{"formula": "cubic Mg2Ga6N", "sg": "Fm-3m, #225", "xc": "rMS-RPBEl", "theoretical band gap [eV]": 0.00}
{"formula": "monoclinic La4BiAs2Te", "sg": "P2/m, #10", "xc": "HSE06 hybrid DFT", "theoretical band gap [eV]": 0.00}
{"formula": "orthorhombic PbRuO3", "sg": "Pnma, #62", "case": "at 6 GPa", "xc": "HSE06 hybrid DFT", "theoretical band gap [eV]": 0.00}
{"formula": "triclinic C22H12N2O2S", "sg": "P-1, #2", "case": "at 4 GPa", "xc": "SCC-DFTB+LJ (tight binding)", "theoretical band gap [eV]": 1.36}